{"compound": "O vacancy near the interface of an amorphous SiO2 layer on a MoS2 monolayer", "system": "8.0 Å into the amorphous SiO2 from interface 1, total charge 0, reaction: Si-Si + H2 → Si-H + H-Si", "method": "HSE06+D3(BJ) + transition-state theory with a kT/h prefactor", "remark": "one path at one site in one model; may include a change elsewhere in the stack; not checked against measurements", "log10 of the ZPE-corrected forward rate constant in s⁻¹ at 125 °C": -14.3, "log10 of the ZPE-corrected forward rate constant in s⁻¹ at 400 °C": -3.0, "log10 of the reverse-reaction rate per second with zero-point vibrational energy correction, 125 °C": -25.2, "log10 of the reverse-reaction rate per second with zero-point vibrational energy correction, 400 °C": -9.4}
{"compound": "amorphous gallium zinc oxide with an atomic Ga:Zn ratio of 1:5", "system": "O atom (bonded to 1 Ga and 2 Zn; 3.02 Å from the defect) at interstitial H (charge +1; as a hydroxyl; nearest metals Zn at 2.4 Å, Ga at 2.5 Å, Zn at 2.6 Å, Ga at 2.6 Å and Zn at 2.8 Å)", "method": "DFT-r2SCAN", "remark": "such values missed their lab check; a learned potential made the glass", "¹⁷O quadrupole coupling constant (C_Q) [MHz]": 3.62, "η (EFG)": 0.71}
{"compound": "ordered Hf0.5Zr0.5O2", "space_group": "Pc, no. 7", "system": "substitutional tungsten on the hafnium site, polar orthorhombic phase, Hf and Zr in alternate (001) planes, charge -1, spin 3/2, about C1 symmetry, nucleus: O with 2 Zr at 2.11 to 2.24 Å, 1 W at 2.21 Å and 1 Hf at 2.24 Å, 2.21 Å from the atom with the most spin", "method": "DFT-HSE06", "¹⁷O HFC principal value Aii (lowest in magnitude) [MHz]": -1.02, "¹⁷O principal hyperfine coupling constant (middle by magnitude) [MHz]": -4.50, "oxygen-17 hyperfine interaction tensor eigenvalue farthest from zero [MHz]": -6.13, "core-polarisation term of the isotropic ¹⁷O HFCC [MHz]": 1.03}
{"compound": "gas-phase ligand exchange between Zr(C2H5)Cl3 and Zn(C2H5)2 to form Zr(C2H5)2Cl2 and Zn(C2H5)Cl", "method": "r2SCAN-D4//ωB97X-D3(BJ)", "remark": "not checked against measurements", "ΔH_rxn at 298 K [kJ/mol]": 37.1}
{"compound": "amorphous Ga-Zn oxide (Ga:Zn = 1:1)", "system": "H atom (neighbours Ga at 1.65 Å (which has 3 O), Zn at 2.05 Å (3 O), Zn at 2.11 Å (3 O); nearest O at 2.82 and 2.90 Å) at an O vacancy holding two H (charge +2; as one H on metal and a hydroxyl; the missing O was bonded to 1 Ga and 2 Zn; nearest metals Ga at 1.7 Å, Zn at 2.1 Å, Zn at 2.1 Å, Zn at 2.9 Å and Zn at 3.8 Å)", "method": "DFT-r2SCAN", "remark": "such values missed their lab check, which had only other elements; a learned potential made the glass", "quadrupolar coupling C_Q(²H) [MHz]": 0.055, "η (EFG)": 0.49}
{"compound": "the reaction Ti(N(CH3)2)Cl* → Ti(N(CH3)2)* + Cl* on Si/Ti-terminated C54-TiSi2(131) (axes a < b < c)", "method": "harmonic transition-state theory on r2SCAN+rVV10//rev-vdW-DF2", "remark": "the same calculation in rev-vdW-DF2 missed its lab check on barriers; the saddle has no imaginary mode on a rigid slab", "lg(k_fwd/s⁻¹) at 200 °C": -2.4, "lg(k_fwd/s⁻¹) at 300 °C": 0.2, "lg(k_fwd/s⁻¹) at 400 °C": 2.1, "log10(k_rev/s⁻¹) at 300 °C, per site at unit coverages": 9.9}
{"compound": "Ru deposited on Ru(0001) by thermal ALD with sequential pulses of Ru(C6H6)(tmm) and NH3", "system": "doses: 10 Pa for 2 s then 100 Pa for 10 s, with 5 s purges, tmm: trimethylenemethane", "method": "a mean-field microkinetic model on rev-vdW-DF2 (worse than guessing on published processes)", "remark": "this model missed its lab check; the model has no sink for the precursor's carbon, so any that stays limits growth; self-limited growth, with solid C favoured", "net growth per cycle (GPC) of Ru at 400 °C [atoms/nm²]": 1.6}
{"compound": "the reaction Ta(CH3O)N* + H* → TaN* + CH3OH* on N-terminated ε-TaN(10-11)", "method": "rev-vdW-DF2", "remark": "a much lower path may exist", "breaking Ta-O bond distance at the TS [Å]": 2.30, "O–H distance in the transition state, forming bond [Å]": 1.15, "TS imaginary mode frequency with a frozen slab (absolute value) [cm⁻¹]": 1058, "transition-state net Bader charge of the adsorbate [e]": -0.51, "ZPVE correction to the forward barrier height [eV]": -0.01}
{"compound": "bixbyite indium(III) oxide", "system": "pair made of substitutional aluminum on the indium site and substitutional zinc on the indium site, charge 0, spin 1/2, on the In site with 6 O at a mean 2.18 Å and the In site with 6 O at a mean 2.19 Å, about C1 symmetry, nucleus: O with 1 Al at 1.91 Å and 2 In at 2.21 to 2.23 Å, 2.61 Å from the atom with the most spin", "method": "DFT-HSE06", "remark": "a lower, rearranged state exists", "¹⁷O isotropic hyperfine coupling constant [MHz]": -18.2, "¹⁷O anisotropic hfi parameter (A∥ − a)/2 [MHz]": -18.0, "CQ(¹⁷O) [MHz]": -2.68, "quadrupole asymmetry parameter": 0.41, "site spin magnetisation (Voronoi-cell integration) [electrons]": 0.107, "local s-channel spin population (PAW-sphere projection) [electrons]": 0.003}
{"compound": "Ru/Pt(111) (single adatom, 3% biaxial compression)", "method": "DFT-PBEsol", "remark": "the same calculation in r2SCAN+rVV10 missed its lab check on metal adatoms", "E_ads (vs. isolated atom, negative = bound) [eV]": -5.012}
{"compound": "the reaction SiBr2N(CH3)2* → N(CH3)2* + SiBr2* on Sc/Si-terminated ScSi(010) (axes c < a < b)", "method": "optB88-vdW//rev-vdW-DF2", "remark": "the same calculation in rev-vdW-DF2 missed its lab check; only an estimate, as no saddle converged; further bonds break past the saddle", "activation energy (Ea) relative to the adsorbed reactant state [eV]": 0.61}
{"compound": "tetragonal P42/nmc ZrO2 with Lu substituting 6.25% of the cation sites and charge-compensating vacancies on 1.56% of the O sites", "system": "clamped to the polar phase's (111) plane at 0% biaxial strain, in its own lowest orientation, one quasi-random Zr30Lu2O63 cell", "method": "HSE06 on r2SCAN+rVV10 geometries", "remark": "not checked against measurements", "shift of the highest occupied level from its position in the polar Pca2_1 film, using anion alignment [eV]": -0.10, "conduction-band offset relative to the polar Pca21 film (anion-aligned) [eV]": 0.64}
{"compound": "HI adsorbed on Al-terminated D023-ZrAl3(110)", "method": "rev-vdW-DF2", "remark": "this method missed its lab check on binding energies; some starts fell apart, so it may be short-lived", "harmonic Gibbs free energy of adsorption at 10 Pa and 200 °C [eV]": 0.64, "harmonic Gibbs free energy of adsorption at 10 Pa and 300 °C [eV]": 0.86, "harmonic Gibbs free energy of adsorption at 10 Pa and 400 °C [eV]": 1.07}
{"compound": "disilicon dinitride oxide", "space_group": "Cmc2_1, no. 36", "system": "substitutional nickel on the silicon site, charge 0, spin 2, about C1 symmetry, nucleus: Ni with 1 O at 1.77 Å and 3 N at 1.84 to 1.90 Å, part of the defect and with the most spin", "method": "PBEsol on HSE06 geometries", "remark": "transition-metal guests' couplings missed their lab check; much of the isotropic part may be the PAW potential's error; the orbital term is left out, and may be large", "⁶¹Ni isotropic hyperfine coupling constant a_iso [MHz]": 37.4}
{"compound": "α-cristobalite SiO2(101) with 4.9 single silanols per nm²", "system": "reaction O-H* + VCp2 → O-V(C5H5)* + CpH (first ligand exchange), 1.63 nm² cell", "method": "rev-vdW-DF2//r2SCAN+rVV10", "remark": "r2SCAN+rVV10 missed its lab check on barriers; a second program differs on some of this step's energies", "activation energy from the adsorbed state [eV]": 1.12, "transition-state energy relative to the separated reactants [eV]": 0.50, "ΔE‡_rev (adsorbed products) [eV]": 0.85, "overall energy barrier including desorption (largest rise from any state to a later one) [eV]": 1.52}
{"compound": "amorphous indium zinc oxide with an atomic In:Zn ratio of 1:1", "system": "O atom (bonded to 3 In; 3.11 Å from the defect) at an O vacancy (charge +2; the missing O was bonded to 1 In and 2 Zn; nearest metals Zn at 2.1 Å, Zn at 2.1 Å, In at 2.5 Å, In at 3.4 Å and Zn at 3.5 Å)", "method": "LAK on r2SCAN geometries", "remark": "such values missed their lab check; a learned potential made the glass", "¹⁷O quadrupole coupling constant (C_Q) [MHz]": 4.96}